| compound | symmetry | theory | αc (300 K, r²SCAN) [×10⁻⁶ K⁻¹] |
|---|---|---|---|
| rhombohedral Ba3Y2O6 | No. 167 | r²SCAN, quasi-harmonic to first order | 9.1 |
| trigonal CaMn2P2 | No. 164 | r²SCAN, quasi-harmonic to first order | 14.3 |
| tetragonal NbCuSi | No. 129 | r²SCAN, quasi-harmonic to first order | 9.7 |
| tetragonal YCo2Si2 | No. 139 | r²SCAN, quasi-harmonic to first order | 4.9 |
| trigonal Ta4Ag3Al4C2 | No. 164 | r²SCAN, quasi-harmonic to first order | 10.9 |
| tetragonal TiSiAs | No. 129 | r²SCAN, quasi-harmonic to first order | 8.5 |
| chalcopyrite MgSiAs2 | I-42d | r²SCAN, quasi-harmonic to first order | -2.8 |